Calculated properties

Calculations on rhombohedral Bi2Te3 (R-3m, No. 166) with PBE+D3(BJ) yield an elastic constant C44 of 33.80 GPa and a Poisson's ratio (Hill average) of 0.246. Experiment gives it a C44 of 27.38 GPa (single crystal, 300 K, sound velocity).